Calculated properties

When Vac<sub>N</sub><sup>×</sup> (next to 2 Ti and 4 Zr) in Zr<sub>2</sub>Ti<sub>2</sub>VN<sub>5</sub> (space group No. 107) (periodic cell with 50 atoms) is calculated with PBEsol, the electronic DOS in a window of about ±0.4 eV centered on the Fermi energy is 0.458 states/eV per atom.
We ran MACE-MPA-0 (machine-learned potential) on Ba<sub>4</sub>Cu<sub>8</sub>TeSe<sub>7</sub> (space group No. 6) and found that its V/N is 23 Å^3/atom.
We ran rMS-RPBEl on the (100) facet of TaNb<sub>2</sub>Mo<sub>5</sub> (space group No. 139) (9.0 Å thick layer) and found that its electron work function is 4.3 eV.
When Rh<sub>Cu</sub> in stannite Cu<sub>2</sub>CdSiTe<sub>4</sub> (on 1 of 8 sublattice sites) is calculated with HSE06 (remark: doubtful: a hybrid seldom loses a moment, so this one has probably kept a false state from its start), the theoretical widest gap in the density of states around E<sub>F</sub> is 0.412 eV, the theoretical energy of the lowest unoccupied state relative to the highest occupied state is 0.000 eV, the net spin magnetisation per cell is 0.001 μ_B and the largest local magnetic moment (spin contribution) is 0.001 μ_B.
When Pb substituting for W (site 2 of 2) in Ti3Nb2W2N7 (space group P3m1) (12.5% Pb) is calculated with r2SCAN, the unit cell dimension a is 2.911 Å, the length of lattice vector c is 19.67 Å, the doped-site bond distance d<sub>avg</sub>, averaged over the 6 nearest neighbours is 2.347 Å and the relative change in volume per atom is 1.556 %.
When Se<sub>Te</sub> in Cu<sub>3</sub>NiTe<sub>4</sub> (space group No. 215) (on 1 of 16 sublattice sites) is calculated with PBEsol, the electronic DOS in a window of about ±0.4 eV centered on the Fermi energy is 0.686 states/eV per atom.
We ran HSE06 on Zr4CN3 (space group P4/mmm) (remark: doubtful: it includes the strain energy of another functional's geometry) and found that its heat of formation is -1.7 eV/atom.
When Mo<sub>Al</sub> in MoSi2-type Au<sub>2</sub>Al (space group No. 139) (on 1 of 9 sublattice sites) is calculated with HSE06 (remark: doubtful: it includes the strain energy of another functional's geometry), the substitutional energy is 1.9 eV.